DFT results

[PET-OMAD, anharmonic (SCPH), on a structure that the potential relaxed and DFT didn't] Ba2HfTiO6 (Fm-3m), temperature: 300: lowest static phonon frequency in the supercell at 300 K (SCPH, machine-learned potential) = 63 cm⁻¹, lowest cell-doubling ω_static (SCPH, 300 K, MLIP) = 86 cm⁻¹, degree of anharmonicity at 300 K with zero-point vibrations included (SCPH, ML potential) = 0.23, MLIP-based SCPH lattice vibrational free energy at 300 K = 18.7 meV per atom, SCPH stabilisation temperature with a machine-learned force field = 0.0 K, σ^A (300 K, SCPH, MLIP, no zero-point motion) = 0.22
[PET-OMat, anharmonic (SCPH), on a structure that the potential relaxed and DFT didn't] trigonal Hf15Ti16CoAl16 (P-3m1), temperature: 300: lowest static phonon frequency in the supercell at 300 K (SCPH, machine-learned potential) = 32 cm⁻¹, lowest cell-doubling ω_static (SCPH, 300 K, MLIP) = 36 cm⁻¹, degree of anharmonicity at 300 K with zero-point vibrations included (SCPH, ML potential) = 0.19, MLIP-based SCPH lattice vibrational free energy at 300 K = -13.5 meV per atom, σ^A (300 K, SCPH, MLIP, no zero-point motion) = 0.18
[PET-MAD, anharmonic (SCPH), on a structure that the potential relaxed and DFT didn't] Ag2CdSiO4 (I-4), temperature: 300: lowest static phonon frequency in the supercell at 300 K (SCPH, machine-learned potential) = -67 cm⁻¹, lowest cell-doubling ω_static (SCPH, 300 K, MLIP) = -67 cm⁻¹, static SCPH frequency of the lowest zone-center optical mode (when polar) at 300 K using an MLIP = 45 cm⁻¹, degree of anharmonicity at 300 K with zero-point vibrations included (SCPH, ML potential) = 0.33, σ^A (300 K, SCPH, MLIP, no zero-point motion) = 0.37
[PET-OMAD, anharmonic (SCPH), on a structure that the potential relaxed and DFT didn't] tetragonal Mg11Cd4SnTe16 (I-42m), temperature: 300: lowest static phonon frequency in the supercell at 300 K (SCPH, machine-learned potential) = 18 cm⁻¹, lowest cell-doubling ω_static (SCPH, 300 K, MLIP) = 18 cm⁻¹, static SCPH frequency of the lowest zone-center optical mode (when polar) at 300 K using an MLIP = 27 cm⁻¹, degree of anharmonicity at 300 K with zero-point vibrations included (SCPH, ML potential) = 0.28, MLIP-based SCPH lattice vibrational free energy at 300 K = -50.5 meV per atom, SCPH stabilisation temperature with a machine-learned force field = 0.0 K